Computed values

We ran r2SCAN+rVV10 on the etch step (*O)2SiF2 + CH3F(g) → (*O)SiF3 + *OCH3 (CH3F breaking the Si-O back bond) on amorphous SiO2 with 4.1 F per nm² (at the Si that starts bonded to F at 1.56, F at 1.58, O at 1.60 and O at 1.61 Å, whose 1.61 Å bond breaks, 1.45 nm² cell) (remark: one edge is a state of the slab's back; one patch of a glass that a learned potential made; one site of one small amorphous model; the surface is metastable, as it has a lower form) and found that its highest occupied level of the slab (before the step, relative to vacuum) is -8.84 eV and its lowest unoccupied level of the slab (before the step, relative to vacuum) is -2.35 eV.
We ran r2SCAN+rVV10 on Si(111) with one H bonded to every outermost Si atom (1.15 nm² slab cell) and found that its highest occupied level of the slab (relative to vacuum) is -4.92 eV and its lowest unoccupied level of the slab (relative to vacuum) is -3.63 eV.